formula; symmetry; system; measured; theory; remark; electron effective mass [m_e]
InSi₂TaO₈; I4̄m2, No. 119; -; -; PBE; -; 1.50
Sn₅S₃Se₇; Cm, No. 8; -; -; LDA; -; 0.27
Ga2AlN3; P63mc; -; -; PBEsol; -; 0.21
BaTiO2S; Pm; -1.6% uniaxial strain along [010]; -; PBE; doubtful; 1.12
Rb₂TaNbO₆; Pmm2, No. 25; pressurized to 20 GPa; -; PBE; -; 0.38
CdF₂; -; 2D sheet, uniaxial ε = +3.2% along the shortest lattice translation; -; RPBE; -; 0.58
Ga₂AsBr; R3m, No. 160; -; -; LDA; -; 0.39
Ba₄PbSn₅O₁₅; P4/mmm, No. 123; -; -; LDA; -; 0.21
Ca4P2O; I4/mmm; -; -; rev-vdW-DF2; -; 0.27
YSc3In3N7; R3m; -; -; PBEsol; -; 0.48
In₂GaAlO₆; P6̄m2, No. 187; pressurized to 2 GPa; -; r2SCAN; -; 0.27
Cu₂CdTiTe₄; I4̄2m, No. 121; ε_[110] = -0.5%, uniaxial; -; PBE; doubtful: the gap is so narrow that the bands may be inverted; 0.76
TeI; -; 2D sheet, biaxial strain ε∥ = +1.5%; -; PBE+D3; -; 0.23
HfTi₃O₈; C2/m, No. 12; [001], [010] shear strain component = +2.4%; -; GLLB-SC; doubtful; 1.23
Sr2BiTaO6; Pmm2; -; -; rVV10; doubtful; 0.92
CdS; I4̄m2, No. 119; at the lattice parameters of MnS; unstrained CdS (wurtzite, P63mc): electron mass = 0.21 m_e (300 K); LDA; doubtful; 0.15